DFT results

r²SCAN+rVV10 run on (100)-oriented calcium orthostannate surface (Pbam), 5.7 Å film finished: calculated Eg (direct) = 1.924 eV [experimental value: bulk Ca2SnO4 (Pbam): band gap 5.05 eV]
vdW-DF3-opt1 run on ZrB2, (10-11) film, about 13 Å thick finished: density of states within about 0.2 eV of the Fermi energy = 0.222 states/eV per atom
PET-OMAD-S (machine-learned potential) run on rutile GeO2 (P42/mnm), Sn substituting for Ge, 1 in 16 finished: ΔE_sub = 0.57 eV
r2SCAN run on Sb3AsS6, neutral As-on-Sb antisite (3-fold site) in a sheet, 40-atom cell (remark: doubtful) finished: CBM depth below vacuum = 4.40 eV
HSE06 run on HfGe2SiO8 (C2/m), neutral Si-on-Ge antisite, 24-atom cell, from the pure elements finished: formation energy E_f = -2.64 eV
r2SCAN run on (0001)-oriented Pt7Pd2 surface (P-31m), 20.3 Å film finished: density of states within about 0.2 eV of the Fermi energy = 1.880 states/eV per atom
HISS+SOC run on Bi5SbS4Te5 (Cm), sheet, 1 layer finished: calculated Eg (direct) = 0.896 eV, directional harmonic mean hole mass ⟨1/mh*⟩⁻¹ = 0.837 m_0
r2SCAN run on BeAg2SnS4 (I-42m) finished: electron band mass = 0.19 m_0
optPBE-vdW run on Mo4NiCuAl10 (Pmmm), neutral missing Mo atom (site 1 of 3), 32-atom cell, from the pure elements (remark: doubtful: it includes the strain energy of another functional's geometry) finished: formation energy E_f = 1.59 eV
rVV10 run on Cu2CrSe4 (I-42m), sheet, 1 layer finished: CBM depth below vacuum = 4.87 eV
r2SCAN run on CoNi (P-6m2), Au substituting for Ni, 12.5% Au finished: density of states within about 0.4 eV of the Fermi energy = 0.944 states/eV per atom, spin polarisation near the Fermi level = -70.80 %, total magnetic moment per cell = 19.99 Bohr magnetons, highest spin moment of any atom = 1.990 Bohr magnetons
PBEsol run on BaGa2Si2 (Cmcm) finished: density of states within about 0.4 eV of the Fermi energy = 0.198 states/eV per atom
LDA run on Ti3VMo4Pd4 (I4mm) finished: density of states within about 0.4 eV of the Fermi energy = 0.694 states/eV per atom
BEEF-vdW run on (10-10)-oriented CuIn surface (P6/mmm), 15.3 Å film finished: work function Φ = 4.44 eV
PET-OMat-S (machine-learned potential) run on iron disilicide (P4_2/mnm) finished: single-crystal elastic constant C44 = 62.56 GPa, Poisson's ratio from the Hill-averaged bulk and shear moduli = 0.310
HSE06 run on (10-10)-oriented RbTlI2 surface (R-3m), 8.7 Å film finished: calculated band gap = 3.19 eV